Simulation summary

| Formula | Symmetry | Case | Functional | Remark | Result | experiment |
|---|---|---|---|---|---|---|
| Tl3VSe4 | I-43m | - | GW (G0W0@PBE) | - | calculated band gap 2.49 eV | - |
| monoclinic PtBrCl | Cc | - | LDA | - | volume 22.3 Å³ per atom | - |
| tetragonal In$_3$PAs$_2$ | I$\bar{4}$m2 | - | r2SCAN | - | electron effective mass 0.03 electron masses | - |
| trigonal In$_2$GaN$_3$ | P$\bar{3}$m1 | +0.75% biaxial strain parallel to (10$\bar{1}$0) | LDA | - | lattice constant c 7.839 Å; density 8.336 g/cm³; mean distance to the nearest neighbour 2.199 Å; shortest distance from Ga to its first shell of neighbours 2.125 Å; longest distance from Ga to its first shell of neighbours 2.183 Å; strain normal to the (10-10) plane -0.599 % | - |
| KVS2 | R3m | - | PBE | - | magnetic moment 0.50 μB per atom | - |
| hexagonal MoMn$_6$Co | P$\bar{6}$m2 | - | PBEsol | - | formation energy 0.07 eV per atom | - |
| tetragonal GeBi$_2$Se$_2$Te$_2$ | I$\bar{4}$m2 | - | PET-OMat-S (machine-learned potential) | - | formation energy -0.11 eV per atom | - |
| trigonal WMoS$_2$Se$_2$ | P3m1 | +2% biaxial strain parallel to (0001) | GFN1-xTB (tight binding) | - | volume 18.9 Å³ per atom | - |
| monoclinic RuCo$_2$NiSi$_8$ | C2/m | -0.5% biaxial strain parallel to (010) | revPBE | - | volume 13.7 Å³ per atom | - |
| tetragonal Ga$_2$O$_2$Se | I4/mmm | - | LDA | - | formation energy -1.11 eV per atom | - |
| hexagonal InAlO$_3$ | P6$_3$/mmc | +1% biaxial strain parallel to (10$\bar{1}$0) | HSE06@PBE | - | calculated band gap 3.67 eV | - |
| rhombohedral PbSi$_5$N$_8$ | R$\bar{3}$m | - | GFN1-xTB (tight binding) | without LO-TO splitting | highest zone-center phonon 735 cm⁻¹ | - |
| Al2AsSb | Cm | - | HSE06@PBE | - | calculated smallest direct gap 1.250 eV | - |
| orthorhombic HInO$_2$ | Pmn2$_1$ | -1.2% biaxial strain parallel to (001) | PBE | - | lowest optical phonon at the zone centre (negative if imaginary) 99.70 cm⁻¹; mean electronic relative permittivity 4.254; long-wavelength refractive index (mean over directions) 2.062 | - |
| Y2InGa3N6 | P31m | -3% biaxial strain in the (0001) plane, other dimensions held | HSE06@PBE | - | calculated smallest direct gap 2.777 eV | - |
| Ga | Cmce | +0.8% uniaxial strain along [010] | PBE | - | density of states within about 0.2 eV of the Fermi level 0.199 states/eV per atom | - |
| hexagonal BeLa$_2$Sb$_2$S | P$\bar{6}$m2 | - | r2SCAN | - | electron effective mass 0.58 electron masses | - |
| cubic strontium zirconate | Pm$\bar{3}$m | - | PBEsol | - | formation energy -3.36 eV per atom | SrZrO3 (Pnma): formation enthalpy -1767.3 kJ/mol (298 K) |
| HfSnS2Se2 | - | sheet, -2% uniaxial strain in its plane, at right angles to a shortest lattice vector | HSE06 | doubtful | electron affinity 6.03 eV | - |
| tetragonal ScPbSe$_2$I | I$\bar{4}$m2 | - | MACE-MPA-0 (machine-learned potential) | - | formation energy -1.01 eV per atom | - |
| tetragonal Eu$_2$SeTe | P4/mmm | - | PBE | - | magnetic moment 3.49 μB per atom | - |
| RbCr2F7 | P2/m | - | r2SCAN | - | magnetic moment 0.00 μB per atom | - |
| Li8Cu3Cr2O10 | P1 | - | PBE+U | - | formation energy -1.77 eV per atom | - |
| rhombohedral Hg$_4$As | R$\bar{3}$m | - | PET-OMat-S (machine-learned potential) | doubtful: it relaxed to a cell whose proportions differ from the given one's by over 8% | formation energy 0.20 eV per atom | - |
| rhombohedral GeSiC$_2$ | R3m | pressure: 1 GPa | GFN1-xTB (tight binding) | doubtful: it relaxed to a cell whose proportions differ from the given one's by over 8% | volume 17.2 Å³ per atom | - |
| monoclinic PtPdNi$_2$Si$_4$ | Pm | - | PBEsol | - | volume 13.3 Å³ per atom | - |
| W2MoGeSi5 | Cm | +2% biaxial strain in the (100) plane | r2SCAN | - | calculated band gap 0.00 eV | - |
| cubic nickel antimonide | F$\bar{4}$3m | - | r2SCAN | doubtful: it includes the strain energy of another functional's geometry | formation energy 0.21 eV per atom | NiSb (NiAs type, P63/mmc): formation enthalpy -66.2 kJ/mol (298 K) |
| orthorhombic WV$_3$O$_8$ | Pmmm | - | PBE | - | density of states within about 0.4 eV of the Fermi level 0.512 states/eV per atom; spin polarisation near the Fermi level 72.10 %; largest spin moment on one atom 1.553 μB | - |
| orthorhombic CsPbBr$_2$I | Amm2 | uniaxial strain ∥ [100]: +3% | PBEsol | - | calculated band gap 1.41 eV | - |
| tetragonal TiCo$_2$Ta | P4/mmm | applied [001]–[110] shear of +3.6% | EAM (force field) | - | energy relative to the unstrained cell 4.688 meV/atom; shear stress 2.966 GPa | - |
| hexagonal ScH$_3$O$_3$ | P6$_3$ | using the YH$_3$O$_3$ cell parameters | PBEsol | - | mean electronic relative permittivity 3.861; long-wavelength refractive index (mean over directions) 1.965; birefringence (extraordinary less ordinary index) 0.077 | - |